Simulation summary

At the HSE06 level, LaIr2B2N (space group Fmmm, #69) shows a calculated bandgap energy of 0.00 eV.
At the MGGAC level, Sc3In3AlN7 (space group R3m) shows a calculated bandgap energy of 1.36 eV.